Simulation summary

hBN with C on B(-1,-2) B(0,-1) B(0,0) N(-1,-2) N(0,-1) N(0,0) at (+2, +2)% strain by ΔSCF with r2SCAN => triplet energy relative to the ground state 1.77 eV